{"formula": "SiO2(101) (α-cristobalite, 4.9 single silanols/nm²)", "case": "band of the antisymmetric C-H stretch of CH3 bonded to N (the lower in wavenumber of 2 such; one mode per cell) at the reacting site after the step O-HfCl3* + MeNH2 → O-HfCl2(NHMe)* + HCl (earlier: HfCl4 binds at O-H and loses Cl as HCl), in-plane cell area of 1.6 nm²", "xc": "DFT-PBEsol", "remark": "not checked against measurements; another conformer than in r2SCAN+rVV10; the product may have lower forms; rough, from few k-points", "infrared intensity (per cell, summed over both in-plane directions) [km/mol]": 18}
{"formula": "Si(110) surface with all other sites capped by H", "case": "band of the Si-Cl stretch of Cl bonded to Si (mixed with the motion of the slab's own bonds; 3 modes per cell) at the reacting site after the step SiH2Cl2(g) → SiH2Cl* + Cl* (at two bonded surface atoms (bare Si and bare Si)), in-plane cell area of 1.3 nm²", "xc": "DFT-PBEsol", "remark": "not checked against measurements; the product may have lower forms", "infrared intensity (per cell, field normal to the surface) [km/mol]": 35}
{"formula": "Si0.5Ge0.5(100) with OH at each dimer's Si site and H at its Ge site, arranged on alternate sides of the dimer row", "case": "band of the bend of GeH bonded to three Si (2 modes per cell) at the reacting site before the step O-H* + SiMe3(NMe2) → O-SiMe3* + HNMe2, in-plane cell area of 1.2 nm²", "xc": "r2SCAN+rVV10", "remark": "not checked against measurements; one random arrangement of the alloy", "infrared intensity (per cell, field normal to the surface) [km/mol]": 0.9}
{"formula": "OH-terminated monoclinic HfO2(001) (7.6 bridging OH nm⁻²)", "case": "band of the Hf-O stretch of OH bonded to three Hf (one mode per cell) at the reacting site after the step O-H* + HfCl4 → O-HfCl3* + HCl, in-plane cell area of 1.1 nm²", "xc": "r2SCAN+rVV10", "remark": "not checked against measurements; the product may have lower forms; less sure, as it couples to atoms that were held", "infrared intensity (per cell, field normal to the surface) [km/mol]": 5.9}
{"formula": "hydroxylated (0001) surface of α-Al2O3 at a bridging OH coverage of 15.3 nm⁻²", "case": "band of the symmetric C-H stretch of CH3 bonded to C (one mode per cell) at the reacting site after the step O-H* + Si(nPr)Cl3 → O-Si(nPr)Cl2* + HCl, in-plane cell area of 1.4 nm²", "xc": "DFT-PBEsol", "remark": "not checked against measurements; the product may have lower forms", "infrared intensity (per cell, field normal to the surface) [km/mol]": 1.5}
{"formula": "clean Ir(111)", "case": "band of the bend of SiH bonded to three Ir (the lower in wavenumber of 2 such; one mode per cell) at the reacting site after the step SiH2Cl* → SiH2* + Cl* (earlier: SiH2Cl2 dissociates at its bond to Cl), in-plane cell area of 1.0 nm²", "xc": "DFT-PBEsol", "remark": "not checked against measurements; one H had left the Si atom beforehand, which the equation doesn't show; the product may have lower forms", "infrared intensity (per cell, field normal to the surface) [km/mol]": 0.0}
{"formula": "mixed adlayer of H2S, SH and H on sphalerite-structure ZnS(110), formed by adsorbing one molecule per top-layer Zn and dissociating a third of the molecules", "case": "band of the S-H stretch of hydrogen-bonded SH2 bonded to Zn (the lower in wavenumber of 2 such; one mode per cell) at the reacting site after the step S-H* + SiMe3(NMe2) → S-SiMe3* + HNMe2, in-plane cell area of 1.2 nm²", "xc": "r2SCAN+rVV10", "remark": "not checked against measurements; the product may have lower forms", "infrared intensity (per cell, field normal to the surface) [km/mol]": 0.8}
{"formula": "clean Mo(110)", "case": "band of the skeletal bend at C bonded to two C, Mo and N (mixed with the Mo-C stretch of C bonded to two C, Mo and N; the highest in wavenumber of 3 such; one mode per cell) at the reacting site after the step aniline → NHPh* + H* (aniline dissociates at a bond to H), in-plane cell area of 1.1 nm²", "xc": "DFT-PBEsol", "remark": "not checked against measurements; the product may have lower forms", "infrared intensity (per cell, field normal to the surface) [km/mol]": 0.2}
{"formula": "β-Si3N4(0001) with NH2 and NH coverages of 6.0 and 6.0 nm⁻²", "case": "band of the wag of NH2 bonded to Hf and Si (the 3rd highest in wavenumber of 3 such; one mode per cell) at the reacting site after the step N-H* + HfCl4 → N-HfCl3* + HCl, in-plane cell area of 1.5 nm²", "xc": "rev-vdW-DF2", "remark": "not checked against measurements; the product may have lower forms; less sure, as it couples to atoms that were held", "infrared intensity (per cell, field normal to the surface) [km/mol]": 12}
{"formula": "bare bixbyite In2O3(111)", "case": "band of the Hf-O stretch of O bonded to Hf and two In (one mode per cell) at the reacting site after the step HfCl4 → HfCl3* + Cl*, 1.8 nm² cell", "xc": "DFT-PBEsol", "remark": "not checked against measurements; the product may have lower forms", "infrared intensity (per cell, field normal to the surface) [km/mol]": 110}
{"formula": "clean Cu(111)", "case": "band of the C-O stretch of CO bonded to Mo (the lower in wavenumber of 2 such; 4 modes per cell) at the reacting site after the step Mo(CO)6 → Mo(CO)5* + CO*, in-plane cell area of 0.9 nm²", "xc": "r2SCAN+rVV10", "remark": "not checked against measurements; the product may have lower forms", "infrared intensity (per cell, field normal to the surface) [km/mol]": 5.7}
{"formula": "a-InGaZnO4 (6.9 OH/nm²)", "case": "band of the Si-H stretch of SiH2 bonded to two O (the lower in wavenumber of 2 such; one mode per cell) at the reacting site after the step O-H* + O-SiH2(NEt2)* → (O)2SiH2* + HNEt2 (earlier: SiH2(NEt2)2 binds at O-H and loses NEt2 as HNEt2), in-plane cell area of 1.2 nm²", "xc": "rev-vdW-DF2", "remark": "not checked against measurements; one small patch, and a learned potential made the glass; the product may have lower forms", "infrared intensity (per cell, field normal to the surface) [km/mol]": 12}
{"formula": "Ru(0001), with a quarter layer of O in hcp hollows (2×2)", "case": "band of the symmetric N-C stretch of CH3 bonded to N (one mode per cell) at the reacting site after the step SiMe3(NMe2) → SiMe3* + NMe2*, 1.0 nm² cell", "xc": "rev-vdW-DF2", "remark": "not checked against measurements; the product may have lower forms", "infrared intensity (per cell, field normal to the surface) [km/mol]": 6.6}
{"formula": "bare MgO(100)", "case": "band of the rock of CH3 bonded to N (the 2nd highest in wavenumber of 3 such; one mode per cell) at the reacting site after the step SiMe3(NMe2) → SiMe3* + NMe2*, 1.4 nm² cell", "xc": "rev-vdW-DF2", "remark": "not checked against measurements; the product may have lower forms", "infrared intensity (per cell, field normal to the surface) [km/mol]": 9.1}
{"formula": "clean Ge(001)-2×1", "case": "band of the wag of PH2 bonded to Ge (one mode per cell) at the reacting site after the step PH3(g) → PH2* + H* (at the two atoms of one dimer (bare Ge and bare Ge)), 2.6 nm² cell", "xc": "DFT-PBEsol", "remark": "not checked against measurements; the product may have lower forms", "infrared intensity (per cell, field normal to the surface) [km/mol]": 1.0}